Simulation summary

Crystal; Space group; Case; Method; Remark; Substitution energy [eV]
IrLaP; I4₁md; Se(P) center, 1 in 10; PET-MAD-S 1.6 (machine-learned potential); -; 0.3
GaIn₃SSe₃; P3m1; Ge(In) center (site 1 of 3), under +3% of biaxial strain in the (0001) plane (on the ordered crystal's own axes), 1 in 12; PBE+D3(BJ); -; 1.3
ordered In₁.₅Ga₀.₅O₃; R3; F(O) center (site 2 of 2), 1 in 24; r2SCAN; doubtful: it includes the strain energy of another functional's geometry; 0.0
AuBe5-type Cu₅Lu; -; Pt(Cu) center (6-fold site), 1 in 20; r2SCAN+SOC; doubtful: it includes the strain energy of another functional's geometry; -1.2
AlBaSi; P6̄m2; La(Ba) center, 1 in 8; revTPSS; doubtful: it includes the strain energy of another functional's geometry; -0.5
Al₅CuNbTi; P4/mmm; Ta(Nb) center, 1 in 4; LDA; doubtful: it includes the strain energy of another functional's geometry; 0.3
CNb; I4/mmm; N(C) center, under +1.6% of biaxial strain in the (001) plane, 1 in 16; PET-OMAD-S (machine-learned potential); -; -1.4
AlAs₆In₅; P1; Pb(In) center (site 2 of 5), 1 in 20; LDA; doubtful: it includes the strain energy of another functional's geometry; 1.0
KBiTe2; R-3m; As substituting for Te, under -0.8% of biaxial strain in the (0001) plane, 1 in 14; PBE; -; 1.6
Ga₄N₃P; P4̄3m; Se(P) center, 1 in 4; PBE; doubtful: it includes the strain energy of another functional's geometry; 0.0
Ga₇Te₁₀; R32; Cl(Te) center (site 2 of 5), 1 in 20; PBE; -; -0.4
fcc Pd; -; Ir(Pd) center, 1 in 27; SevenNet-0 (machine-learned potential); -; 0.5
MoS₂Se₂W; P6̄m2; Bi(Mo) center, 1 in 4; PBE+D3(BJ); -; 5.3
IrLi₂O₆Re; R3; Ta(Re) center, 1 in 4; PBE; doubtful: it includes the strain energy of another functional's geometry; -3.3
1T-Se₂Ti; -; La(Ti) center, 1 in 9; r2SCAN+D3(BJ); -; 0.2
HfNi2Si2; I4/mmm; Pt substituting for Ni, 1 in 10; PBEsol; -; 0.0